Computed values

Hg3La2Sr (P4/mmm, tetragonal) was studied in PBEsol+D3(BJ), where its N(E) within ~0.2 eV of EF equals 0.965 states/eV per atom.
Within DFT-LDA, B5N3P2 (Imm2, orthorhombic) is found to have an E_f of -0.74 eV/atom.
Mg2SeTe (P3m1, trigonal) (-1.5% biaxial strain in the (0001) plane) was studied in DFT-LDA, where its average volume per atom equals 28.2 Å3/atom.
Ga2ZnSiAs3P (Cm, monoclinic) was studied in MACE-MPA-0 (machine-learned potential), where its average volume per atom equals 22.2 Å3/atom.